Computed values

formula; symmetry; case; method; remark; result
indium gallium aluminum antimonide (InGaAl₃Sb₅); #160; (112̄0) slab, 6.6 Å film; SCAN+rVV10; -; CBM depth below vacuum 4.78 eV
magnesium mercury sulfide (MgHgS₂); #8; (010) slab, 3.8 Å film; HISS; -; E_vac − E_VBM 6.88 eV
Sc₆GeAs₂Te₃; #2; neutral Ge-on-Sc antisite defect (next to 3 As and 3 Te), 36-atom cell; HSE06; -; DOS near EF (about ±0.4 eV) 0.287 states/eV per atom
sodium bismuth titanium oxide (NaBiTi₂O₆); #146; neutral Na vacancy, 40-atom cell; r2SCAN; doubtful; total spin moment per cell 1 μB
ZrS2Br2; C2/m; sheet, 2 layers; r2SCAN+D3(BJ); -; CBM depth below vacuum 4.57 eV
YScO3; Pnma; Fe substituting for Sc, 25% Fe; AM05+U; -; "total spin moment per cell 5 μB; maximum atom-resolved spin moment 4.272 μB"
MgTe; P42/mnm; (100) surface, 7.8 Å film; TASK; -; CBM depth below vacuum 1.87 eV
Sc₂Ru₃Sn intermetallic; #164; Fe-on-Ru substitution (next to 6 Sc and 2 Sn), 1 in 18; MACE-MPA-0 (machine-learned potential); -; substitution energy 0.92 eV
barium calcium telluride (BaCaTe₄); #125; -; HSE06; -; volume per atom 35.0 Å^3/atom
CoNiCu4; Cm; (010) surface, 4.9 Å film; r2SCAN; -; calculated E_gap 0.00 eV
Sc5Zn4Al; P4/mmm; (101) surface, 6.5 Å film; HSE06; -; DOS near EF (about ±0.2 eV) 0.507 states/eV per atom
GaAl₂InP₃Sb; #6; -; MACE-MPA-0+D3(BJ) (machine-learned potential); -; volume per atom 23.5 Å^3/atom
ScNaNb2O7; C2; -; HSE06; -; volume per atom 14.5 Å^3/atom
CuScOS; #166; -; BEEF-vdW; doubtful: it includes the strain energy of another functional's geometry; enthalpy of formation -1.94 eV/atom
Fe3Co4Ni5; P2/m; Pt substituting for Ni (site 1 of 3), 1 in 10; TM; doubtful: it includes the strain energy of another functional's geometry; substitution energy -0.12 eV
vanadium zinc nitride (V₂ZnN); #166; (112̄0) slab, 7.1 Å film; HSE06; -; calculated E_gap 0.00 eV
Sr2Zn4GaSn3; P-4m2; neutral Sr vacancy, 30-atom cell; PBEsol; -; DOS near EF (about ±0.4 eV) 0.316 states/eV per atom
zirconium nickel germanide (Zr₄NiGe); #97; neutral interstitial C, 24-atom cell, from the pure elements; PBEsol; -; E_form -0.20 eV
TiTaAl₄ intermetallic; #119; neutral Ta vacancy, 24-atom cell; HISS; -; DOS near EF (about ±0.4 eV) 0.310 states/eV per atom
alpha-SrSiO₃; -; -; HSE06; -; "calculated largest energy gap near the Fermi level 6.434 eV; calculated electronic gap between occupied and empty levels 6.434 eV"
sodium platinum oxide (Na₂PtO₃); #12; -; PBEsol; -; calculated E_gap 1.40 eV
HfV₆Ga₆ intermetallic; #71; neutral Hf-on-vanadium antisite defect (site 2 of 2), 26-atom cell, from the pure elements; SevenNet-0 (machine-learned potential); -; E_form 0.52 eV
Zr₂PdAl intermetallic; #123; -; HSE12s; doubtful; Fermi velocity averaged over the Fermi surface 4.320 10⁵ m/s
lanthanum gold silver germanide (La₂Au₄AgGe₃); #115; neutral Ag-on-Au antisite defect (site 3 of 3), 30-atom cell; r2SCAN; -; DOS near EF (about ±0.4 eV) 0.404 states/eV per atom
RhPt₄Al₅ intermetallic; #83; (101) slab, 11.3 Å film; HISS; doubtful: it includes the strain energy of another functional's geometry; surface energy σ 1.74 J/m^2
Mg₂Pd intermetallic; #140; (100) slab, 6.3 Å film; r2SCAN; -; DOS near EF (about ±0.2 eV) 0.422 states/eV per atom
iridium bismuth telluride (IrBiTe); #198; neutral Te vacancy, 48-atom cell; LDA; -; calculated electronic gap between occupied and empty levels 0.137 eV
zeta-V₄C₃; -; (112̄0) slab, 4.3 Å film; r2SCAN; -; DOS near EF (about ±0.2 eV) 0.624 states/eV per atom
tungsten ruthenium silicide (WRu₂Si); -; thin film exposing the (110) face, about 8 Å thick (on the ordered crystal's own axes); HSE06; -; calculated E_gap 0.00 eV
MgTiO3; P-1; (100) surface, 10.0 Å film; PBEsol; -; CBM depth below vacuum 2.09 eV
GaSBr; Pmn21; -; MACE-MPA-0+D3(BJ) (machine-learned potential); -; enthalpy of formation -0.96 eV/atom
double perovskite NbCoSr₂O₆; #225; Rb-on-Sr substitution, 1 in 8; r2SCAN+rVV10; -; maximum atom-resolved spin moment 3.129 μB